First-principles data

| Compound | Space group | Theory | Resistivity times mean free path along worst axis [×10⁻¹⁶ Ω m²] |
|---|---|---|---|
| FeCuP | P4/nmm | DFT-r2SCAN | 84.1 |